orthorhombic TiNiSi2 (Pmmn, orthorhombic)
functional: PBEsol
mean atomic volume: 13.0 A^3/atom

monoclinic Sb4S3Te3 (Cm, monoclinic), neutral V_S (site 2 of 3), 30-atom cell, chemical potentials of the pure elements
functional: PET-OMAD-S+D3(BJ) (machine-learned potential)
formation enthalpy: 1.69 eV